First-principles data

Compound  Space group  Case  Functional  Remark  Result
the gas-phase oxidative addition Pt(CH3)2(CO)2 + SiH2Cl2 → Pt(SiH2Cl)(CH3)2Cl(CO)2  -  -  ωB97X-D3(BJ)  the path may end in a higher isomer of the product  interatomic distance of the former Si–Cl bond in the product 4.76 angstrom; MBO of the broken Si–Cl bond in the product 0.14; distance between the newly bonded Pt and Si atoms in the product 2.31 angstrom; Mayer bond index for the Pt-Si bond formed in the product 0.84; distance between the newly bonded Pt and Cl atoms in the product 2.46 angstrom; Mayer bond index for the Pt-Cl bond formed in the product 0.67
rutile germanium dioxide  P4$_2$/mnm, #136  chromium-for-germanium substitution (CrGe), charge +1, spin 1/2, about D2h symmetry, nucleus: Cr with 6 O at 1.84 to 1.88 Å, part of the defect and with the most spin  hybrid DFT (HSE06)  not checked against measurements  ⁵³Cr quadrupole coupling constant -39.7 MHz; EFG asymmetry parameter η 0.26
vacant O site near the interface of orthorhombic-phase HfO$_2$(100) on amorphous SiO$_2$  -  1.9 Å into the amorphous SiO2 from interface 1, total charge 0, reaction: Si-Si + H2 → Si-H + H-Si  r2SCAN+rVV10  one path at one site in one model; may include a change elsewhere in the stack; the products have a lower arrangement; not checked against measurements  E$_{TS}$ − E$_{FS}$ 1.95 eV; E$_{FS}$ − E$_{IS}$ 0.44 eV
cubic diamond (carbon)  -  substitutional gold dopant (AuC), total magnetic moment 2 μB for q = +1 and 3 μB for q = 0  DD-r2SCAN  the spin is unsure; such values missed their lab check  vertical photoluminescence energy for electron capture at charge +1 3.64 eV; Franck-Condon photoionization energy for electron release from charge 0 3.98 eV; vertical photoluminescence energy for hole capture at charge 0 1.61 eV; vertical optical transition energy for hole ionization at q = +1 1.95 eV
reaction CoCp(CO)2(g) + 5 HCOOH(g) → Co(s) + 12 CO(g) + 15/2 H2(g)  -  -  ωB97M-V with measured sublimation enthalpies  this method missed its lab check  ΔH(298 K) of reaction 7.15 eV
bismuth adatom on ruthenium (0001)  -  -  transition-state theory on r2SCAN+rVV10  this method missed its lab check on barriers; only a scale, as the barrier is under 3 kT  adatom hop rate per path along the easy diffusion direction at 250 °C 7.5e+10 s⁻¹; adatom hop rate per path along the easy diffusion direction at 400 °C 1.4e+11 s⁻¹
free-standing GaTe monolayer with Si at the Ga site  -  -  dielectric-dependent range-separated hybrid r2SCAN  -  lowest-energy charge state for a mid-gap Fermi level 1 e; most positive stable charge state 1 e; most negative thermodynamically stable charge -1 e
regular Hf-O bond near the interface of orthorhombic Hf$_{0.5}$Zr$_{0.5}$O$_2$(100) on amorphous Al$_2$O$_3$  -  0.0 Å into the amorphous Al2O3 from interface 1, total charge 0, reaction: among the atoms of Hf-O + H2O, a step that breaks Al-O, Al-O, Al-O and O-H and forms Zr-O, Hf-O, Al-O, Al-O, Al-O and O-H  DFT (r2SCAN)  one path at one site in one model; not checked against measurements  ΔE$_{IS}$ vs. neutral site + H$_2$O(g) -0.25 eV; ΔE$_{FS}$ vs. neutral site + H$_2$O(g) -0.17 eV
bare Ni(111)  -  surface Ni atom (bonded to H and 9 Ni, and to Si of the adsorbate; 0.1 Å above the adsorbate-free surface's top heavy atom; one of 3 alike) beside the adsorbed product of the step SiH4 → SiH3* + H*, coverage 1.20 per nm²  RPBE ΔSCF on r2SCAN+rVV10 geometries  its lab check passed, but had no case like this; the product may have lower forms; about the mean of a spin-split line  binding energy offset of the nickel 2p3/2 photoemission peak from the substrate's own peak 0.44 eV
Al(CH$_3$)$_3$* ⟶ Al(CH$_3$)$_2$* + CH$_3$* on Al/Ni-terminated NiAl(110) with a PF$_3$ areal density of 2.1 per nm²  -  A = 0.94 nm²  r2SCAN+rVV10//rev-vdW-DF2  the same calculation in rev-vdW-DF2 missed its lab check on clean surfaces' barriers  activation energy (E$_a$) relative to the adsorbed reactant state 0.05 eV; saddle-point energy with respect to the gaseous reactant -1.00 eV; ΔE$_a$,app (covered − clean), with gas-phase reference states 0.02 eV
InGaZnO4  P2/m  N on O's site next to Sn on In's site, with its cations ordered, on the In site with 6 O neighbours at a mean 2.19 Å and the O site with 1 Ga + 3 In neighbours at a mean 2.15 Å, net spin 1 μB at charge +1 and 0 μB at charge 0  HISS  the pair isn't bound at some charges; such values missed their lab check  E$_{rel}$ (q = +1, from the q = 0 geometry) 1.17 eV; Huang-Rhys parameter for charge state +1, from the relaxed geometry of charge state 0 36; effective vibrational energy ħΩ of the charge +1 state along the +1/0 configuration coordinate 28 meV; E$_{rel}$ (q = 0, from the q = +1 geometry) 1.30 eV; Huang-Rhys parameter for charge state 0, from the relaxed geometry of charge state +1 37; effective vibrational energy ħΩ of the charge 0 state along the +1/0 configuration coordinate 32 meV
wurtzite gallium nitride  -  complex of an iron-for-gallium substitution and interstitial beryllium ($\mathrm{Fe_{Ga}}$–$\mathrm{Be_{i}}$), charge +2, spin 5/2, about Cs symmetry, nucleus: N with 3 Ga at 1.94 to 1.96 Å and 1 Fe at 1.96 Å, 1.96 Å from the atom with the most spin  r2SCAN on HSE06 geometries  in a test radical the isotropic part was over 25% off the all-electron value  ¹⁴N isotropic hyperfine coupling constant 6.64 MHz; nitrogen-14 anisotropic hyperfine parameter (A∥ − a)/2 1.00 MHz
diamond cubic silicon  -  complex of a substitutional antimony dopant and a substitutional selenium dopant (SbSi–SeSi), charge 0, spin 1/2, about C3v symmetry, nucleus: Si with 4 Si at 2.34 to 2.36 Å, 5.79 Å from the atom with the most spin, mean of 3 alike  hybrid DFT (HSE06)  probably depends on the cell's size  spin density integrated over the atom's Voronoi cell 0.005 electrons; PAW-sphere s spin population of the atom 0.002 electrons; p-projected spin magnetization within the atom's PAW sphere 0.001 electrons
HfZrO4  Pc  Si on Hf's site next to a vacancy of O, polar orthorhombic phase, Hf and Zr in alternate (001) planes, charge -1, spin 1/2, on the O site with 2 Hf and 1 Zr at a mean 2.11 Å, about C1 symmetry, nucleus: O with 1 Si at 1.73 Å, 1 Hf at 2.09 Å and 1 Zr at 2.28 Å, 1.73 Å from the atom with the most spin  PBEsol on HSE06 geometries  the sign means little, as η is near 1  ¹⁷O nuclear quadrupole coupling e²Qq/h -2.68 MHz
amorphous In-Ga-Zn oxide (In:Ga:Zn = 1:2:1)  -  O atom (bonded to 3 Ga; 3.68 Å from the defect) at interstitial H (charge +1; as a hydroxyl; nearest metals Ga at 2.3 Å, In at 2.6 Å, Ga at 2.8 Å, Ga at 2.8 Å and Ga at 2.9 Å)  DFT (r2SCAN)  not checked against measurements; a learned potential made the glass; without the cell's charged background, about 0.2 eV higher per unit of positive charge; with the core hole its sign may differ  O 1s binding energy shift without final-state effects, relative to the O average in the defect-free film 0.34 eV; initial-state ΔBE(O 1s) vs. the same atom without the defect 0.02 eV
HfO$_2$:Ca,Mo (3.12 and 3.12 cat%, respectively) in the monoclinic P21/c phase  -  fully relaxed Hf$_{30}$CaMoO$_{64}$ supercell, one special quasi-random structure  r2SCAN+rVV10  -  average QTAIM atomic charge of Ca 1.57 e; average QTAIM atomic charge of Hf 2.72 e; average QTAIM atomic charge of Mo 2.85 e; average QTAIM atomic charge of O -1.34 e